Cd3Hg3Se5Te [P3m1]
functional: N12
enthalpy of formation: -0.34 eV atom⁻¹

MgCd$_{2}$Hg$_{2}$Se$_{5}$ [Imm2]
functional: r²SCAN
enthalpy of formation: -0.70 eV atom⁻¹

Mn2PtSn [F-43m]
functional: GGA-PBEsol
remark: not the ground state
lowest ω$_{opt}$(Γ) (< 0 if imaginary): 146.8 cm-1

ordered CuAlSe0.5S0.5Te [C2, No. 5]
functional: PET-MAD-S 1.6+D3(BJ) (machine-learned potential)
enthalpy of formation: -0.60 eV atom⁻¹

YMgB$_{4}$ [P6/mmm], superlattice, 2/2 stacking
functional: HSE
mean density of states in a window of roughly ±0.4 eV centred on E$_{F}$: 0.214 states/eV per atom

BaSrPdAl [R3m]
functional: PET-OMat-S (machine-learned potential)
remark: without LO-TO splitting
maximum zone-center phonon frequency (no LO-TO splitting): 250 cm-1

TlLiCd$_{3}$O$_{4}$ [Cm]
functional: r²SCAN
cell volume per atom: 15.2 Å^3/atom

Sn$_{5}$GeSi$_{3}$C [Cm], under 1.5 GPa pressure
functional: GGA-PBEsol
mean density of states in a window of roughly ±0.2 eV centred on E$_{F}$: 0.066 states/eV per atom

Cu$_{2}$SnTe$_{3}$ [Imm2], +3% biaxial strain parallel to (010)
functional: GGA-PBEsol
cell volume per atom: 29.0 Å^3/atom

Rb$_{2}$K$_{2}$Au$_{4}$Se$_{3}$S [Imm2]
functional: r²SCAN
remark: doubtful: two programs disagree under PBEsol
S–neighbour distance averaged over the 2 closest atoms: 2.321 Å

HfMo [Cmm2]
functional: PET-OMAD-S (machine-learned potential)
enthalpy of formation: 0.09 eV atom⁻¹

Cs2ThI4Br2 [C2/m]
functional: r²SCAN
ρ$_{calc}$: 4.589 g/cc
nearest-neighbor distance averaged over all atoms: 3.150 Å
lattice constant a: 14.32 Å
cell parameter along the b axis: 8.550 Å
lattice parameter c: 6.934 Å
conventional unit-cell parameter β: 96.59 deg

Sc$_{2}$ZnAl [Fm$\bar{3}$m]
functional: r²SCAN
lattice constant a: 6.716 Å
ρ$_{calc}$: 3.996 g/cc
nearest-neighbor distance averaged over all atoms: 2.908 Å

TaNbAg [P4/nmm]
functional: r²SCAN
calculated band gap: 0.00 eV

Ba$_{3}$Mn$_{2}$S$_{6}$ [I4/mmm]
functional: GGA-PBEsol
magnetization M: 0.73 μ_B/atom

CsLaLuF$_{7}$ [Amm2]
functional: DD-r2SCANH
calculated band gap: 11.49 eV

GaAl$_{3}$P$_{3}$As [Pmm2]
functional: DFT-LDA
calculated band gap: 1.26 eV

CuHg$_{2}$AlS$_{4}$ [I$\bar{4}$]
functional: GGA-PBEsol
bulk elastic modulus: 73 GPa

MgNi2B2 [I4/mmm]
functional: GGA-PBEsol
remark: without LO-TO splitting
maximum zone-center phonon frequency (no LO-TO splitting): 704 cm-1

NaPt$_{2}$S$_{3}$ [R$\bar{3}$m]
functional: r²SCAN
direction-averaged hole mass m$_{h}$ (harmonic mean): 1.196 m_0

CdPdAu6 [I4/mmm], at 6 GPa
functional: DFT-LDA
mean density of states in a window of roughly ±0.2 eV centred on E$_{F}$: 0.279 states/eV per atom

CaGa$_{2}$Se$_{2}$Te$_{2}$ [Cccm]
functional: r²SCAN
average electron effective mass: 0.34 m_0

infinite-layer CaCuO$_{2}$, uniaxial ε_[110] = +1.5%, ε$_{⊥}$ = 0
functional: DFT-LDA
lowest ω$_{opt}$(Γ) (< 0 if imaginary): 150.1 cm-1

MgSc$_{2}$Ti [P4/mmm]
functional: GGA-PBEsol
θ$_{D}$ from the mean sound velocity: 395.0 K

HfNi$_{3}$Zn$_{4}$ [I4/mmm]
functional: r²SCAN
remark: without LO-TO splitting
maximum zone-center phonon frequency (no LO-TO splitting): 275 cm-1

Hf$_{4}$SnPbAs$_{6}$ [I$\bar{4}$2m], (100)-plane biaxial strain: +1.6%, cell clamped out of plane
functional: HSE
mean in-plane normal stress in the tension-positive convention: 4.001 GPa

CdZn$_{4}$SSe$_{4}$ [R3m]
functional: Stillinger-Weber (force field)
lowest ω$_{opt}$(Γ) (< 0 if imaginary): 43.68 cm-1

La$_{4}$YSi$_{2}$O$_{12}$ [Cm]
functional: GGA-PBEsol
enthalpy of formation: -3.18 eV atom⁻¹

Rb2InBiI6 [R-3], -1.2% biaxial strain in the (11-20) plane
functional: r²SCAN
strain energy per atom: 0.654 meV per atom
mean in-plane normal stress in the tension-positive convention: -0.185 GPa

Nb2Mo3Al [R-3m]
functional: HSE12s
mean density of states in a window of roughly ±0.2 eV centred on E$_{F}$: 0.349 states/eV per atom

KClF [I4/mmm]
functional: HSE
lattice constant a: 3.806 Å
lattice parameter c: 18.93 Å
ρ$_{calc}$: 2.266 g/cc
nearest-neighbor distance averaged over all atoms: 2.386 Å
K–neighbour distance averaged over the 5 closest atoms: 2.686 Å

V$_{2}$Ir$_{3}$In [P4/mmm]
functional: MACE-MPA-0 (machine-learned potential)
C$_{44}$: 76.96 GPa
Poisson's ratio (Voigt–Reuss–Hill average): 0.320
longitudinal sound speed in the polycrystalline material: 4.774 km/s
shear sound speed (polycrystalline): 2.455 km/s
θ$_{D}$ from the mean sound velocity: 332.4 K